Calculated properties

Compound  Case  Method  Remark  Shortest O-Ti bond length between adsorbate and surface [angstrom]
EtOH adsorbed on bare TiN(111), ending in Ti  1.08 intact molecules per nm²  rev-vdW-DF2  at best metastable, as a reacted form is lower in r2SCAN+rVV10  2.30